First-principles data

Formula, Symmetry, Theory, Lowest optical-branch frequency at the BZ center (negative for an imaginary mode) [cm^-1]
Ni6PdFe5, Cmmm, EAM (force field), 125.0
Co5FeNi6, Immm, MACE-MPA-0 (machine-learned potential), -120.1
InB3N4, Cm, rev-vdW-DF2, 56.10
Al2TiLaO6, P4/mmm, SevenNet-0 (machine-learned potential), -332.6